PBEsol on r2SCAN+rVV10 geometries gives Mg in place of Al paired with O in place of N at the 180° domain wall on (10-10) in wurtzite AlN (the zigzag inversion boundary IDB*, charge 0, defect at (0.333, 0.667, 0) and (0.333, 0.667, -0.5) of the non-polar parent's cell, one defect per 93 Å² of wall) (remark: not checked against measurements) a binding energy between defect and domain wall, Eb > 0 for attraction of -0.026 eV and an energy difference between the two domains (absolute value) of 0.475 eV.